Simulation summary

r2SCAN+rVV10 run on BiScS2 [C2/c] finished: worst-axis ρ_0λ = 904 ×10⁻¹⁶ Ω m²
r2SCAN+rVV10 run on VWSb [I4/mmm] finished: worst-axis ρ_0λ = 380 ×10⁻¹⁶ Ω m²
r2SCAN+rVV10 run on BaInAs [Pnma] finished: worst-axis ρ_0λ = 293 ×10⁻¹⁶ Ω m²
r2SCAN+rVV10 run on BaNiGa [C2/m] finished: worst-axis ρ_0λ = 83.1 ×10⁻¹⁶ Ω m²
r²SCAN run on TaPtAl [I4mm] finished: worst-axis ρ_0λ = 30.5 ×10⁻¹⁶ Ω m²
r2SCAN+U run on Mn3AsO8 [P63mc] finished: worst-axis ρ_0λ = 62.4 ×10⁻¹⁶ Ω m², spin polarisation of the current = 100 %
r2SCAN+rVV10 run on CrSeS [R3m] finished: worst-axis ρ_0λ = 62.7 ×10⁻¹⁶ Ω m², spin polarisation of the current = 35 %
r2SCAN+rVV10 run on BaAuSb [I41md] finished: worst-axis ρ_0λ = 727 ×10⁻¹⁶ Ω m²
r2SCAN+rVV10 run on Ca2LaCu2Ge2 [R-3m] finished: worst-axis ρ_0λ = 28.5 ×10⁻¹⁶ Ω m²
r²SCAN run on Li4Hg [I4/m] finished: worst-axis ρ_0λ = 11.6 ×10⁻¹⁶ Ω m²
r²SCAN run on MgGa5 [C2/m] finished: worst-axis ρ_0λ = 8.34 ×10⁻¹⁶ Ω m²
r²SCAN run on Ca2Pt4AlSi3 [P-4m2] finished: worst-axis ρ_0λ = 39.6 ×10⁻¹⁶ Ω m²
r²SCAN run on Co2ZnGe2 [Pmma] finished: worst-axis ρ_0λ = 27.4 ×10⁻¹⁶ Ω m²
r2SCAN+U run on Ba3Bi2FeO9 [P-3m1] finished: worst-axis ρ_0λ = 165 ×10⁻¹⁶ Ω m²
r²SCAN run on MgZrBi [P4/nmm] finished: worst-axis ρ_0λ = 576 ×10⁻¹⁶ Ω m²
r²SCAN run on CeMnH5 [Cmcm] finished: worst-axis ρ_0λ = 373 ×10⁻¹⁶ Ω m², spin polarisation of the current = 100 %
r²SCAN run on PtAu8Zn2 [C2/m] finished: worst-axis ρ_0λ = 11.0 ×10⁻¹⁶ Ω m²
r²SCAN run on LaRh2Sn4 [Pnma] finished: worst-axis ρ_0λ = 81.1 ×10⁻¹⁶ Ω m²
r²SCAN run on Ni4PtCu4 [I4/mmm] finished: worst-axis ρ_0λ = 14.2 ×10⁻¹⁶ Ω m²
r2SCAN+rVV10 run on Ba2CaRh [Immm] finished: worst-axis ρ_0λ = 39.9 ×10⁻¹⁶ Ω m², spin polarisation of the current = 9 %
r²SCAN run on Rh6In2C [P4/mmm] finished: worst-axis ρ_0λ = 12.4 ×10⁻¹⁶ Ω m²
r2SCAN+rVV10 run on In3SbS2 [Pmn21] finished: worst-axis ρ_0λ = 44.3 ×10⁻¹⁶ Ω m²
r²SCAN run on Ta2NbMo [P4/mmm] finished: worst-axis ρ_0λ = 5.74 ×10⁻¹⁶ Ω m²
r²SCAN run on Ba2CuZn4Ga3 [P-4m2] finished: worst-axis ρ_0λ = 33.5 ×10⁻¹⁶ Ω m²